DFT results

We ran r2SCAN on an In atom (bonded to 5 O and 2 H; to 6 O without the defect; 2.04 Å from the defect) at an O vacancy holding two H (charge 0; as two H on metals; the missing O was bonded to 2 In and 2 Ga; nearest metals In at 1.9 Å, Ga at 2.1 Å, In at 2.1 Å, Ga at 2.9 Å and Ga at 3.4 Å) in amorphous InGaO_x (In/Ga = 2/1) (remark: such values missed their lab check, which had only other elements; a learned potential made the glass; includes a lasting rearrangement of the glass) and found that its quadrupole coupling C_Q of ¹¹⁵In is 192 MHz and its field-gradient asymmetry η is 0.72.